Computed values

At the r2SCAN+rVV10 with the gap of HSE06, with independent particles level, Li3Mg2CdBi3 (Imm2) (gap: HSE06, wavelength: 346, period: 100, width: 30, height: 150) shows an optical constant n of the film at a wavelength of 346 nm of 3.97 and a film extinction coefficient at 346 nm of 2.68.